Simulation summary

## hexagonal lanthanum oxide, ($\mathrm{V_{O}}$ + $\mathrm{Y_{La}}$) complex, ground-state configuration in each charge state
HSE results
remark: its two charges lie on unlike sites or axes; not checked against measurements
(+2/+1) charge transition level above the VBM: 3.93 eV
linear pressure coefficient of ε(+2/+1) − E$_{VBM}$: 1 meV/GPa
shift per unit pressure of the (+2/+1) trap depth measured from the conduction band edge, E$_{C}$ − E$_{T}$: 4 meV/GPa

## formation of [Ta(C$_{2}$H$_{4}$O$_{2}$)(OH)$_{4}$]⁻ and 2 H$_{2}$O from [TaO(OH)$_{4}$(H$_{2}$O)]⁻ and C$_{2}$H$_{6}$O$_{2}$ in water, ligand, in any protonation state: ethylene glycol
r2SCAN-D4/SMD//B3LYP-D4 with 12 explicit outer waters results
remark: not checked against measurements, and ωB97M-V/SMD's mean absolute error on binding constants is 2.5 log units
log10(K$_{eq}$) at T = 25 °C: 5.9

## indium zinc oxide (amorphous, 1 In per 1 Zn), O atom (bonded to 4 In at 2.08 to 2.44 Å), defect-free, melt-quenched sample 7
HSE06 on r2SCAN geometries results
remark: such values missed their lab check; a learned potential made the glass
¹⁷O quadrupole coupling constant (C_Q): -2.26 MHz

## elementary step HI* → H* + I* on the Si-terminated TaSi$_{2}$(10$\bar{1}$2) surface bearing 6.5 pre-adsorbed I per nm², surface cell area 1.53 nm²
rev-vdW-DF2 results
remark: this method missed its lab check on clean surfaces' barriers; the surface itself rearranges; an adsorbed state may be short-lived; the barrier may be too high, as the path starts above the reactants' lowest state; the layer rearranges into a higher form than its reference, and a lower one may exist; the search may have missed a lower arrangement of the layer
activation barrier relative to the adsorbed reactant: 1.05 eV